Compound  Space group  Method  Theoretical VBM–CBM gap [eV]
SrRuTeO6  P-31m  HSE06  0.0